Computed values

| Formula | Symmetry | Functional | Density of states within about 0.2 eV of the Fermi level [states/eV per atom] | Spin polarisation near the Fermi level [%] | Largest spin moment on one atom [μB] |
|---|---|---|---|---|---|
| tetragonal Ag2CoAl3 | P4/mmm | LDA | 0.399 | -21.02 | 0.339 |